formula	symmetry	expt.	theory	calculated band gap [eV]
CuAu-ordered Ga2AsSb	P-4m2	GaAs0.5Sb0.5 (alloy, F-43m): band gap = 0.81 eV	TPSS	0.0